According to r2SCAN+rVV10, a T-phase (P42/nmc) Hf0.5Zr0.5O2 (112) film with 8 layers of metal ions and vacuum on both sides (indexing cell: 3.6 × 3.6 × 5.2 Å, cation order: alternating Hf/Zr planes, NH3 coverage: 1 per 37 Å² cell on each face) (remark: not checked against measurements; it may have no barrier to the lower form; only metastable) has an in-plane surface stress τ in the direction of the 5.06 Å cell vector (positive in tension) of -1.94 N/m, a surface stress perpendicular to the 5.06 Å cell edge (tensile positive) of 2.77 N/m and a magnitude of the surface stress fxy (x along the 5.06 Å cell edge) of 0.99 N/m.